DFT results

We ran HSE06@PBE on a (10-10) thin film of Mg₂ZnO₃ (≈10-Å-thick layer, film plane {211} in the underlying cubic frame, outermost Mg exchanged for Ca) and found that its electron affinity is 2.1 eV.
When monoclinic copper germanium sulfide (010) (t_film = 11.3 Å) is calculated with DFT (LDA), the electron affinity is 5.0 eV.
When AlGa₂B₃N₆ (010) (Cm, #8) (t_film = 8.6 Å) is calculated with SCAN (remark: doubtful: the cells may differ in a second way, such as a distortion that only some of them made, so their differences needn't come from the stated change), the electron affinity is 3.1 eV.
We ran DFT-PBEsol on BaHfTe₃ (100) (Pnma, #62) (t_film = 12.0 Å) and found that its electron affinity is 4.5 eV.